Q: What does HSE06 on r2SCAN+rVV10 geometries give for wurtzite AlN doped with 16.7% B on the cation sites, with the dopants aligned in continuous columns along the c axis (stress: 0, cell: Al₄₀B₈N₄₈, polarization switching: homogeneous, path: via layered hexagonal) (remark: not checked against measurements)?
A: The barrier height for polarization switching is 395.2 meV per formula unit.

Task: estimate the DFT (PBEsol) result for polar orthorhombic (Pca21) ZrO2 with Mn on 9.38% of the cation sites and compensating vacancies on 4.69% of the O sites (stress-free, one quasi-random Zr29Mn3O61 cell, uniform polarization reversal with oxygen crossing the cation planes, through Pbcm) (remark: not checked against measurements; a more distorted form of the stress-free polar phase is lower).
Answer: barrier height for polarization switching 138.1 meV per formula unit, end-point energy difference of the switching path (final minus initial) at fixed dopant arrangement 29.1 meV per formula unit and ferroelectric polarization P_s along c, half of the total reversal 2P_s 71.6 μC cm⁻²

Task: estimate the DFT (PBEsol) result for polar orthorhombic (Pca21) ZrO2 with Al on 3.12% of the cation sites, Sc on 3.12% of the cation sites and compensating vacancies on 1.56% of the O sites (stress-free, one quasi-random Zr30AlScO63 cell, lowest unconstrained path found for polarization reversal in 32 formula units) (remark: not checked against measurements).
Answer: barrier height for polarization switching 30.3 meV per formula unit

Q: What does r2SCAN meta-GGA give for Sc-doped wurtzite GaN with Sc on 25% of cation sites ((0001) film, ε_xx = ε_yy = +1%, single SQS cell (Ga₃₆Sc₁₂N₄₈), lowest unconstrained switching pathway found, 48 f.u. switched) (remark: not checked against measurements)?
A: The barrier height for polarization switching is 86.8 meV per formula unit.